Computed values

| formula | system | functional | remark | result |
|---|---|---|---|---|
| amorphous In-Ga-Zn-O (In:Ga:Zn = 1:1:4) | O atom (neighbours Ga at 1.87 Å (which has 5 O), Zn at 2.02 Å (4 O), Ga at 2.10 Å (5 O), In at 2.25 Å (5 O)), pristine, quenched model 6, 1 eV broadening, energies calibrated against the measured ZnO peak | LAK with a full core hole on r²SCAN geometries | not checked against measurements; a learned potential made the glass | O K-edge absorption cross section at the 1st of 3 peaks 0.80 Mb; O K-edge XANES peak height (absolute cross section, 2nd of 3 peaks) 0.76 Mb; oxygen K-edge X-ray absorption cross section at peak 3 of 3 0.91 Mb |
| amorphous In-Ga-Zn-O (In:Ga:Zn = 2:1:3) | O atom (of a hydroxyl; neighbours Zn at 2.01 Å (which has 4 O), Zn at 2.02 Å (4 O), Zn at 2.04 Å (4 O); H at 0.979 Å; 0.98 Å from the defect) at interstitial H (charge +1; as a hydroxyl; nearest metals Zn at 2.5 Å, Zn at 2.5 Å, In at 2.7 Å, Zn at 2.7 Å and In at 3.0 Å), broadening of 1 eV, energy axis shifted so the ZnO peak matches experiment | r²SCAN with a full core hole | not checked against measurements; a learned potential made the glass | O K-edge absorption cross section at the 1st of 2 peaks 1.51 Mb; O K-edge XANES peak height (absolute cross section, 2nd of 2 peaks) 1.55 Mb |
| amorphous indium zinc oxide with an atomic In:Zn ratio of 2:1 | O atom (neighbours Zn at 1.90 Å (which has 4 O), In at 2.10 Å (5 O), In at 2.15 Å (6 O)), pristine, quenched model 2, 1 eV broadening, energies calibrated against the measured ZnO peak | r²SCAN with half a core hole | not checked against measurements; a learned potential made the glass | O K-edge absorption cross section at the 1st of 2 peaks 1.10 Mb; O K-edge XANES peak height (absolute cross section, 2nd of 2 peaks) 1.00 Mb |
| amorphous In-Ga-Zn-O (In:Ga:Zn = 1:1:2) | O atom (neighbours Ga at 1.79 Å (which has 4 O), Zn at 1.97 Å (4 O), In at 2.06 Å (5 O); 2.7 Å from the defect) at an O vacancy (charge +2; the missing O was bonded to 2 Ga and 1 Zn; nearest metals Zn at 2.6 Å, Ga at 2.9 Å, Ga at 3.0 Å, Zn at 3.1 Å and Zn at 3.2 Å), broadening of 1 eV, energy axis shifted so the ZnO peak matches experiment | LAK with a full core hole on r²SCAN geometries | not checked against measurements; a learned potential made the glass; includes a lasting rearrangement of the glass | O K-edge absorption cross section at the 1st of 3 peaks 1.00 Mb; O K-edge XANES peak height (absolute cross section, 2nd of 3 peaks) 0.36 Mb; oxygen K-edge X-ray absorption cross section at peak 3 of 3 0.44 Mb |